First-principles data

[the Bethe-Salpeter equation for an X-ray absorption spectrum (on r²SCAN's bands)] (NF3)(CF4) (space group R3m): N K-edge XANES first-peak cross section (BSE) = 25.63 Mb
[the Bethe-Salpeter equation for an X-ray absorption spectrum (on r²SCAN's bands)] (NO)(BF4) (space group P212121), element: N: N K-edge XANES first-peak cross section (BSE) = 17.24 Mb
[the Bethe-Salpeter equation for an X-ray absorption spectrum (on r²SCAN's bands)] ZnAlNOF6 (space group Ima2): N K-edge XANES first-peak cross section (BSE) = 12.64 Mb